Simulation summary

PtAu (space group P4/nmm), neutral Pt-on-Au antisite, 36-atom cell, Pt-rich by DFT-HSE06 (remark: doubtful: it includes the strain energy of another functional's geometry) → formation energy 0.21 eV
cubic Au1 Ca1 Ge1 Y1 (space group F-43m, No. 216), Si dopant on a Ge site (Si_Ge), 1 in 8 by DFT-HSE06 → energy of substitution 0.46 eV
NiCu3 (space group P4/mmm), neutral Ni vacancy, 32-atom cell by DFT-PBEsol → electronic density of states near the Fermi level (within about 0.4 eV) 0.686 states/eV per atom, spin polarization near E_F -6.27 %, net μ_spin per cell 0.577 Bohr magnetons, maximum site-projected spin moment 0.195 Bohr magnetons
Pt3Si (space group Pnma), (100) surface, 11.0 Å film by DFT-r2SCAN → γ_surf 1.75 J/m²
trigonal Mo1 N2 Zr1 (space group P31m, No. 157) by HISS (remark: doubtful) → average electron effective mass 0.55 m0
rhombohedral Mg1 Pd4 Sn2 (space group R-3m, No. 166), Pt dopant on a Pd site (Pt_Pd) (5-fold site), 1 in 16 by DFT-PBEsol → electronic density of states near the Fermi level (within about 0.4 eV) 0.468 states/eV per atom
monoclinic Mn1 Ni2 Sc2 (space group C2/m, No. 12), neutral Mn monovacancy (V_Mn), 30-atom cell by DFT-r2SCAN → electronic density of states near the Fermi level (within about 0.4 eV) 0.759 states/eV per atom, spin polarization near E_F -3.85 %, net μ_spin per cell 3.632 Bohr magnetons, maximum site-projected spin moment 3.826 Bohr magnetons
trigonal B2 V1 (space group P-3m1, No. 164), Te dopant on a B site (Te_B), 1 in 36 by optB88-vdW (remark: doubtful: it includes the strain energy of another functional's geometry) → energy of substitution 12.06 eV
monoclinic O8 Ti3 Zn2 (space group C2/m, No. 12), neutral Li interstitial defect (Li_i), 26-atom cell by DFT-HSE06 (remark: doubtful: the moment doesn't fit the electron count, so bands are partly filled on this k-mesh) → calculated max. energy gap near E_F 3.369 eV, calculated energy of the lowest unoccupied state relative to the highest occupied state 0.000 eV, net μ_spin per cell 0.500 Bohr magnetons, maximum site-projected spin moment 0.174 Bohr magnetons
triclinic As7 P1 Zn4 (space group P1, No. 1) by B1WC (remark: doubtful: it includes the strain energy of another functional's geometry) → ΔE_mix vs. Pna21 ZnP2 and Pna21 ZnAs2 7.888 meV per atom
hexagonal Ni3 Sc2 Si1 (10-10) (space group P63/mmc, No. 194), 4.3 Å film by DFT-PBEsol → work function 3.56 eV
tetragonal Hf3 Si2 (space group P4/mbm, No. 127), Ni dopant on a Hf site (Ni_Hf) (4-fold site), 1 in 18 by HSE03 → electronic density of states near the Fermi level (within about 0.4 eV) 0.531 states/eV per atom